| Formula | Symmetry | System | Method | Result |
|---|---|---|---|---|
| Mg1 Sb2 Se4 | Cmc21 | - | the study of doping limits (r2SCAN+rVV10, against HSE06's band edges) | n-type doping limit below the conduction-band bottom 0.55 eV |
| ordered In0.875Ga0.125P | F-43m | (100) facet | r2SCAN+rVV10 | surface energy 1.1 J/m² |